Crystal & Space group & Case & lab value & Method & Remark & Result \\
\hline
tetragonal Cu1 H1 Sr1 Zn1 & #129 & - & - & r2SCAN & - & energy of formation -0.24 eV/atom \\
rhombohedral In1 Se2 Y1 & #166 & - & - & rev-vdW-DF2 & - & calculated band gap 0.67 eV \\
cubic Cd1 O1 Zr3 & #221 & - & - & r2SCAN & - & calculated band gap 0.00 eV \\
trigonal Cs1 La2 Te3 & #164 & - & - & PBEsol & - & phonon-limited resistivity at 300 K 78.2 μΩ cm \\
tetragonal I1 La1 O4 Sb2 & #123 & - & - & r2SCAN+rVV10 & - & volume 18.1 Å³/atom \\
rhombohedral I1 Na1 O3 & #161 & - & I1 Na1 O3 (orthorhombic, Pnma): refractive index = 1.74 (at 589 nm, greatest principal value) & r2SCAN, of the electrons alone, at long wavelengths & - & refractive index 1.833; birefringence 0.088 \\
rhombohedral B6 O12 Rb1 Ta1 & #167 & - & - & r2SCAN & - & net moment 0.00 μB/atom \\
cubic Cs1 F3 O3 Sn2 & #216 & - & - & HSE06 & - & volume 16.9 Å³/atom \\
hexagonal Co1 Ge1 & #189 & - & - & r2SCAN & - & net moment 0.00 μB/atom \\
monoclinic Ag1 Cd1 Rb1 S2 & #14 & - & - & r2SCAN+rVV10 & - & net moment 0.00 μB/atom \\
trigonal F6 K2 Se1 & #164 & - & - & r2SCAN with independent particles and HSE06's gap, where absorption reaches 1 per μm & by direct transitions alone, 0.48 eV above the indirect gap & photon energy at which absorption reaches 1 per μm 5.73 eV \\
rhombohedral I2 Pd2 Sb1 & #160 & - & - & PBE & - & energy of formation -0.34 eV/atom \\
trigonal Ca1 In2 S4 & #164 & gap: own, wavelength: 589, thickness: 500 & - & r2SCAN & - & calculated Kane energy of the transition across the least direct gap 0.62 eV \\
cubic Cl6 Cs2 Cu1 Sb1 & #225 & - & - & r2SCAN+rVV10 with independent particles and HSE06's gap & - & electronic permittivity by independent particles 5.04; spread of the onset of absorption between polarisations 0.00 eV; absorption coefficient at 589 nm 0.00 per μm \\
rhombohedral ordered Mg$_{0.5}$Zn$_{0.5}$O & #166 & - & - & r2SCAN & - & density-of-states mass of the electrons 0.318 mₑ; electron mass in the lightest direction 0.307 mₑ; electron mass in the heaviest direction 0.361 mₑ; electrons' distance to the next band at their edge 2.92 eV; density-of-states mass of the holes 5.805 mₑ; hole mass in the lightest direction 2.064 mₑ \\
monoclinic P4 Pd1 S5 & #11 & - & - & r2SCAN+rVV10 & - & lowest optical vibration 42 cm⁻¹; highest vibration at Γ, with the longitudinal shift 499 cm⁻¹ \\
tetragonal Ge1 La1 Ni1 & #109 & - & - & r2SCAN & - & net moment 0.00 μB/atom \\
orthorhombic Cl2 Te1 Zr1 & #44 & - & - & r2SCAN+D4 & - & volume 29.9 Å³/atom \\
hexagonal Mo1 N4 Si2 & #194 & - & - & r2SCAN & - & energy of formation -1.10 eV/atom \\
rock-salt LaP & Fm-3m & temperature: 300 & - & a constant relaxation time in PBEsol with spin-orbit coupling & - & Seebeck coefficient without doping at 300 K -29 μV/K \\
tetragonal ordered Ge$_{0.5}$Si$_{0.5}$O$_{2}$ & #113 & - & - & a calculation of effective masses (r2SCAN on HSE06's structure, without spin-orbit coupling) & - & mean hole mass 1.37 mₑ; density-of-states mass of the electrons 0.39 mₑ; electron mass in the lightest direction 0.33 mₑ; electron mass in the heaviest direction 0.43 mₑ; electrons' distance to the next band at their edge 2.00 eV; density-of-states mass of the holes 1.37 mₑ \\
rhombohedral N2 Na1 Ta1 & #166 & - & - & r2SCAN+rVV10 & - & density 8.18 g/cm³; energy above competing phases -174 meV/atom; cohesive energy 5.93 eV/atom \\
tetragonal As2 Be1 & #141 & - & - & r2SCAN & - & calculated band gap 0.00 eV \\
orthorhombic Cd3 O2 S1 & #63 & - & - & HSE06 & - & energy of formation -0.87 eV/atom \\
tetragonal O6 Re1 Ta1 & #75 & - & - & r2SCAN & - & energy of formation -2.27 eV/atom \\
tetragonal H2 Mg1 & #141 & carriers: holes & - & PBEsol, with the gap widened to HSE06's & - & electronic permittivity with the gap widened to HSE06's 3.3; static permittivity with the gap widened to HSE06's 7.6 \\
orthorhombic Bi2 O2 S1 & #58 & - & - & r2SCAN+rVV10 & - & static permittivity 215.9 \\
monoclinic C1 Li1 N1 S1 & #12 & - & - & r2SCAN & - & electronic permittivity 3.09 \\
cubic KTaO$_{3}$ & - & - & electron mass = 0.8 m_e (perovskite, density-of-states, Seebeck coefficient) & a calculation of effective masses (r2SCAN on HSE06's structure, without spin-orbit coupling) & - & mean hole mass 2.01 mₑ; density-of-states mass of the electrons 1.77 mₑ; electron mass in the lightest direction 0.46 mₑ; electron mass in the heaviest direction 0.46 mₑ; electrons' distance to the next band at their edge 0.00 eV; density-of-states mass of the holes 7.60 mₑ \\
tetragonal Ir1 La1 O1 Sb1 & #129 & - & - & r2SCAN & - & net moment 0.00 μB/atom \\
LiYSi & P-6m2 & - & - & r2SCAN & - & largest atomic moment 0.16 μB; magnetisation 0.09 T; size of the spin polarisation at Fermi level 41 %; lead of parallel spins over the best other order 48 meV per magnetic atom \\
trigonal Ti$_{2}$C & #166 & - & - & r2SCAN+rVV10 & - & spin polarisation of the current, negative for the minority spin 0.0 %; root-mean-square Fermi velocity 3.22 10⁵ m/s; lowest plasma frequency of any direction 3.03 eV; resistivity times mean free path 12.1 10⁻¹⁶ Ω m²; resistivity times mean free path, along the best axis 10.4 10⁻¹⁶ Ω m²; resistivity times mean free path, along the worst axis 18.2 10⁻¹⁶ Ω m² \\